First-principles data

With PBEsol ΔSCF on r2SCAN+rVV10 geometries, we obtain for a surface Hf atom (bonded to 6 O, and to S of the adsorbate; 1.3 Å below the adsorbate-free surface's top heavy atom) beside reacted H2S (split into SH (on Hf) and H (on O)) on pristine monoclinic HfO₂(1̄11) (coverage 0.76 × 10¹⁴ cm⁻²) (remark: its lab check passed, but had no case like this; its calibration, in a metal, may not carry over; other products may be lower; less sure for a transition metal in a compound) a Hf 4f7/2 core-electron binding energy (CEBE) from the adsorbate-free substrate's vacuum level on a scale anchored to one measured line of 21.14 eV.